Simulation summary

| formula | space group | case | theory | remark | result | measured |
|---|---|---|---|---|---|---|
| Sr-Mg-Sc-Au compound SrMgSc2Au4 | R-3m, no. 166 | substitutional tungsten impurity at the scandium site, substituted fraction x = 1/8 | r2SCAN | - | average DOS within approximately ±0.4 eV of the Fermi level 0.577 states/eV per atom | - |
| U-Bi compound U3Bi4 | I-43d, no. 220 | - | LDA | - | average DOS within approximately ±0.4 eV of the Fermi level 3.024 states/eV per atom; spin polarisation of the electronic states near the Fermi level 80.67 %; largest local spin magnetic moment μ_spin 1.957 μB | ordered moment 2.31 μB (Th3P4 type, for U, U5-6 sites, net moment along [001]) |
| Ta-W-Cr compound Ta4WCr | P4/mmm, no. 123 | neutral tungsten on the chromium site, 24 atoms/cell | HSE06 | - | average DOS within approximately ±0.4 eV of the Fermi level 0.833 states/eV per atom | - |
| manganese gallium germanide Mn6GaGe | P-6m2, no. 187 | substitutional iron impurity at the manganese site (site 2 of 2), substituted fraction x = 1/18 | PBEsol | doubtful: the cells may be in different spin or electronic states, so their differences needn't come from the stated change | average DOS within approximately ±0.4 eV of the Fermi level 1.134 states/eV per atom; spin polarisation of the electronic states near the Fermi level 26.64 %; total spin moment ms of the cell 20.36 μB; largest local spin magnetic moment μ_spin 2.102 μB | - |
| Ir-Sn compound IrSn | P-3m1, no. 164 | substitutional arsenic impurity at the tin site, substituted fraction x = 1/18 | r2SCAN+SOC | - | average DOS within approximately ±0.4 eV of the Fermi level 0.421 states/eV per atom | - |
| hafnium titanium nitride Hf3Ti4N7 | R-3m, no. 166 | - | r2SCAN | - | average DOS within approximately ±0.4 eV of the Fermi level 0.360 states/eV per atom | - |
| Ru5NiAl6 | P4/mmm | Mo substituting for Ru (site 2 of 3), 1 in 20 | PBEsol | - | average DOS within approximately ±0.4 eV of the Fermi level 0.615 states/eV per atom | - |
| magnesium nickel silicide MgNiSi3 | I4mm, no. 107 | neutral silicon vacancy (5-fold site), 25 atoms/cell | HSE06 | - | average DOS within approximately ±0.4 eV of the Fermi level 0.300 states/eV per atom | - |